Simulation summary

Q: What does PBEsol give for trigonal Au5In2Sb2 (space group P-3m1)?
A: The ΔHf is -0.1 eV per atom.

Task: estimate the PBEsol result for monoclinic CrPt2 (space group Cm) (remark: doubtful).
Answer: ΔHf -0.1 eV per atom